gaseous V(iPr)Cl3, name: trichloro(isopropyl)vanadium / G0W0@ωB97X-D3(BJ)//ωB97X-D3(BJ) (remark: not checked against measurements) / binding energy of occupied level 7 (counted from the highest, with levels of like energy grouped) 12.3 eV / binding energy of occupied level 8 (counted from the highest, with levels of like energy grouped) 12.5 eV / binding energy of occupied level 9 (counted from the highest, with levels of like energy grouped) 12.8 eV / binding energy of occupied level 10 (counted from the highest, with levels of like energy grouped) 13.0 eV / binding energy of occupied level 11 (counted from the highest, with levels of like energy grouped) 13.0 eV / binding energy of occupied level 12 (counted from the highest, with levels of like energy grouped) 13.1 eV
Si0.5Ge0.5(100) 2×1 with a single Cl bonded to each dimer atom, etch step (*Ge)(*Si)(*SiCl)GeCl + Cl(g) → (*Ge)(*SiCl)GeCl2 + *Si• (Cl• breaking the Ge-Si back bond, from the Ge side), at a site where one Ge atom starts bonded to Cl at 2.16, Si at 2.41, Si at 2.47, Ge at 2.44 Å, 1.22 nm² cell / r²SCAN+rVV10 (remark: one random arrangement of the alloy; other bonds change too; the saddle may be that of another motion; without the halogen atom's spin-orbit coupling) / zero-point correction to the transition-state energy (relative to the separated reactants) 0.01 eV
amorphous InGaZnO_x (In/Ga/Zn molar ratio 1/2/1), Zn atom (bonded to 4 O; 3.45 Å from the defect) at an O vacancy holding one H (charge +1; as H on metal; the missing O was bonded to 1 In and 2 Ga; nearest metals Ga at 1.6 Å, Ga at 2.8 Å, In at 2.8 Å, In at 2.9 Å and Zn at 3.2 Å) / r²SCAN (remark: not checked against measurements; a learned potential made the glass; without the cell's charged background, about 0.2 eV higher per unit of positive charge; with the core hole its sign may differ) / initial-state Zn 1s binding-energy shift (relative to its element's mean in the defect-free film) 0.03 eV / initial-state Zn 1s binding-energy shift (relative to the same atom without the defect) 0.00 eV
*AlHF → *AlH + *F on the Al/Ru-terminated RuAl(110) facet / r²SCAN+rVV10//rev-vdW-DF2 (remark: the same calculation in rev-vdW-DF2 missed its lab check; the slab's lower magnetic state isn't used; the top lies below the separated reactants or products) / activation barrier from the adsorbed reactant 1.43 eV
an O vacancy with 2 N in place of 2 O beside it near the interface of amorphous Al2O3 on ZnO(11-20), 0.5 Å into the amorphous Al2O3 from interface 1 / HSE06 (remark: one site in one model; this method missed its lab check) / transition level above valence band of ZnO (+1/0) 2.12 eV
reaction of H3PO4 with SiF2-O in the SiF2O(SiH2O)3 ring (cluster model of SiO2) in aqueous solution, breaking the Si-O bond, plus 3 explicit H2O, etchant conc. 1 M, proceeding associatively on a path other than the lowest found / ωB97M-V/SMD//B3LYP-D4 (remark: this method missed its lab check) / Gibbs energy barrier at 25 °C (largest rise from the reactants or any minimum reached first) 63.4 kJ/mol
O₂Si-back-bonded Si dangling bond near the SiO2/Si(111) interface, 1.4 Å into the amorphous SiO2 from interface 1, total charge -1, reaction: Si-H + H in a bond of the channel → bare Si + H2 / r²SCAN + harmonic transition-state theory (remark: one path at one site in one model; the bonds that change differ from those named; a lower spin state wasn't relaxed; only H's modes are counted; no tunnelling; the same calculation in HSE06 missed its lab check) / kinetic isotope effect on the forward rate, hydrogen over deuterium (at 125 °C) 2.6 / kinetic isotope effect on the forward rate, hydrogen over deuterium (at 400 °C) 1.8 / kinetic isotope effect on the reverse rate, hydrogen over deuterium (at 125 °C) 2.4 / kinetic isotope effect on the reverse rate, hydrogen over deuterium (at 400 °C) 2.1
fluorinated anatase TiO2(101) carrying 10.3 F/nm², reaction Ti* + 4 F* + 2 HNMe2(g) → Ti vacancy + TiF2(NMe2)2(g) + 2 HF(g) at a top Ti atom (originally bonded to 4 O and 2 F), simulation cell with a 1.16 nm² cross-section parallel to the surface / rev-vdW-DF2//r²SCAN+rVV10 (remark: r2SCAN+rVV10 missed its lab check on which materials etch) / overall reaction energy per atom removed 4.55 eV
atom of ruthenium in place of silicon at the coincidence boundary between the Si-terminated (111) face of CoSi2 and (0001)-oriented β-Si3N4, interfacial solute density of one atom per 0.49 nm², 4:1 surface cells in coincidence at 0°, Si3N4 side strained by -1.2% and -1.2% / PBEsol (remark: not checked against measurements; an idealized interface, with no sites tried inside the Si3N4; depends on the coverage, as the cell is narrow) / segregation energy from a substitutional site in bulk CoSi2 (negative if bound) (most stable site) -0.41 eV
gaseous PF3, name: phosphorus trifluoride / binary-encounter-Bethe (BEB) theory on G0W0 levels//ωB97X-D3(BJ) (remark: not checked against measurements) / total electron-impact ionization cross section at 15 eV 0.184 Å² / total electron-impact ionization cross section at 20 eV 0.869 Å² / total electron-impact ionization cross section at 30 eV 2.74 Å² / total electron-impact ionization cross section at 50 eV 4.78 Å² / total electron-impact ionization cross section at 70 eV 5.63 Å² / total electron-impact ionization cross section at 100 eV 6.00 Å²
tetragonal GeO2, vanadium-for-Ge substitution, charge 0, spin 1/2, about D2h symmetry, nucleus: V with 6 O at 1.91 to 1.92 Å, part of the defect and with the most spin / HSE06 / net spin on the atom (in its Voronoi cell) 0.985 electrons / net s spin on the atom (in its PAW sphere) 0.007 electrons / net p spin on the atom (in its PAW sphere) 0.010 electrons / net d spin on the atom (in its PAW sphere) 0.977 electrons
In2O3 in the amorphous phase, O vacancy (charge 0) / r²SCAN (remark: not checked against measurements; a learned potential made the glass; with the core hole its sign may differ; most sites may ionize in a larger cell; some sites aren't minima in HSE06; some sites include a lasting rearrangement of the glass) / initial-state O 1s binding-energy shift (averaged over the O within 4 Å of the defect, relative to the same atoms without it, mean over 21 sites) 0.06 eV / initial-state O 1s binding-energy shift (averaged over the O within 4 Å of the defect, relative to the same atoms without it, lowest of 21 sites) -0.07 eV / initial-state O 1s binding-energy shift (averaged over the O within 4 Å of the defect, relative to the same atoms without it, highest of 21 sites) 0.24 eV / scatter (1σ) of the initial-state O 1s binding-energy shift (among 21 sites, each averaged over the O within 4 Å of the defect, relative to the same atoms without it) 0.08 eV
clean β-Si3N4(0001) slab, C atom (bonded to 3 H and C; 1.8 Å above the adsorbate-free surface's top heavy atom) of intact adsorbed Ti(OiPr)4, 0.67 nm⁻² coverage / r²SCAN on r²SCAN+rVV10 geometries (remark: the surface is metastable, as it has a lower form) / Bader charge of C (ground state) -0.16 e / Bader charge of C (with the core hole, counting its charge) -1.19 e / adsorbate's gain of Bader electrons with the core hole (which overstates the charge transfer) 0.20
a-In-Ga-O (cation ratio In:Ga = 1:5), O atom (bonded to 1 In and 2 Ga; 2.86 Å from the defect) at an O vacancy holding one H (charge +1; as H on metal; the missing O was bonded to 1 In and 2 Ga; nearest metals Ga at 1.9 Å, Ga at 2.1 Å, In at 2.2 Å, Ga at 3.6 Å and Ga at 3.6 Å) / r²SCAN (remark: such values missed their lab check; a learned potential made the glass) / quadrupole coupling C_Q of ¹⁷O 4.62 MHz / field-gradient asymmetry η 0.33
Si(110) surface with each topmost Si atom bonded to one H atom, etch step (*Si)SiF3 → *SiF + SiF2(g) (SiF2 leaving; once the site has reacted with 2 HF), computational cell spanning 1.25 nm² in the surface plane / r²SCAN+rVV10 (remark: its k-points omit Γ, so the gap may be too wide; may include the relief of strain in an etched pit) / highest occupied level of the slab (after the step, with any gaseous product gone, relative to vacuum) -5.40 eV / lowest unoccupied level of the slab (after the step, with any gaseous product gone, relative to vacuum) -3.31 eV
monoclinic ZrO2 (space group P21/c), Se on O's site, on the O site with 3 Zr neighbours at a mean 2.09 Å, net spin 0 μB at charge +4 and 1 μB at charge +3, in a metastable form at charge +4 / DD-r²SCAN (remark: it has rearranged away from the named sites; one charge is never the lowest (negative U); such barriers missed their lab check, and real ones can be far lower) / classical capture barrier from the configuration-coordinate curves (electron capture at charge +4) 2.06 eV / Marcus capture barrier (electron capture at charge +4) 0.38 eV